First-principles data

With r²SCAN with HSE06's shift, we obtain for amorphous In<sub>20</sub>Sb<sub>48</sub>Se<sub>32</sub> (remark: a learned potential made the glass; this method failed a lab check: Tauc gap, between like materials) a computed Tauc gap of 0.288 eV.

With r²SCAN, we obtain for Y<sub>3</sub>Mg<sub>3</sub>NiPt<sub>2</sub> in P-62m an EFG V<sub>zz</sub> (Pt) of 16.7 ×10²¹ V/m² and a platinum electric field gradient (EFG) asymmetry parameter of 0.00.

Calculations on a P-43m copper tantalum selenide (100)/P4/nmm tin monoxide (001) stack with r²SCAN+rVV10 yield a work per unit area to separate the interface into two free surfaces of 0.50 J/m².

With HSE, we obtain for Ba<sub>2</sub>La<sub>3</sub>Ti<sub>2</sub>Nb<sub>2</sub>O<sub>15</sub> in P-3c1 a computed bandgap of 0.62 eV.

Calculations on Au-197 Moessbauer spectrometry of Y<sub>3</sub>Mg<sub>3</sub>RhCuAu in P-6 with r²SCAN yield a Mössbauer quadrupole splitting of gold of 1.86 mm/s, an EFG V<sub>zz</sub> (Au) of 17.5 ×10²¹ V/m² and a gold electric field gradient (EFG) asymmetry parameter of 0.00.

Calculations on O substituting for F in Ag<sub>2</sub>HfF<sub>6</sub> in P-62m (site 3f at 0.23 0 0, in the growth that favours it most) with r²SCAN with HSE06 band edges (remark: further charges may be stable) yield a defect formation energy at the valence band maximum (q = 0) of 1.69 eV.

With HSE06+SOC, we obtain for Ba<sub>2</sub>Ag<sub>2</sub>ZnO<sub>2</sub>Se<sub>2</sub> in Cmce a Seebeck coefficient S<sub>a</sub> of the undoped material at 900 K of -1144 uV/K, a Seebeck coefficient along b at zero doping and T = 900 K of -480 uV/K and an intrinsic Seebeck coefficient along the c axis at 900 K of -478 uV/K.

Calculations on Pd<sub>6</sub>PtAg in Fm-3m with r²SCAN yield a lowest volume plasmon energy E<sub>p</sub> of 23.52 eV.

Calculations on IrBr3 in C2/m with r²SCAN+rVV10 yield an EFG V<sub>zz</sub> (Ir) of 3.40 ×10²¹ V/m², an iridium electric field gradient (EFG) asymmetry parameter of 0.03, an unsigned quadrupole coupling constant (QCC) of Ir of 67.1 MHz and a highest NQR transition frequency for Ir of 33.6 MHz.

Calculations on Ni2In on 4H-SiC(000-1) with r²SCAN yield an interface energy of 0.85 J/m².

With r²SCAN, we obtain for the a-Al<sub>0.9</sub>La<sub>0.1</sub>O<sub>1.5</sub>–InGaAs<sub>2</sub> interface (remark: a learned potential made the glass; this method failed its lab check) a density of the dielectric of 3.393 g/cm^3 and an electronic dielectric constant of the gate insulator of 2.827.

With r²SCAN, we obtain for CaAu2Zn2Ga in P-3m1 an EFG V<sub>zz</sub> (Au) of 16.7 ×10²¹ V/m² and a gold electric field gradient (EFG) asymmetry parameter of 0.00.